{"formula": "Ti on the Si sublattice in amorphous HfO₂/amorphous SiO₂ between TiN(001) electrodes with 1.7 excess O per square nanometre", "case": "2.8 Å from the electrode's outer plane at interface 2 (with the amorphous SiO2), at a site bonded to 4 O, 8.6×10¹³ per cm²", "xc": "GGA-PBEsol", "remark": "one site in one model", "number of Bader electrons that the electrode gains from the defect": 0.02, "Bader charge of the Ti atom [e]": 2.15}
{"formula": "Cl on O's site in a stack of monoclinic HfO2(010) between TiN(001) electrodes with 3.7 more O per nm²", "case": "10.2 Å from the electrode's outer plane at interface 1, in the monoclinic HfO2, at a site bonded to 3 Hf, 9.4×10¹³ per cm²", "xc": "HSE", "remark": "one site in one model", "number of Bader electrons that the electrode gains from the defect": 0.63, "length of the Cl atom's shortest bond, to Hf [Å]": 2.400, "Bader charge of the Cl atom [e]": -0.69}